Computed values

TlBO3 [R-3c] by r²SCAN => hole effective mass (harmonic mean over directions) 1.383 m_e
MnTe2S6 [C2/m, #12], freestanding sheet, 1 layer thick by r²SCAN => VBM depth below vacuum 5.7 eV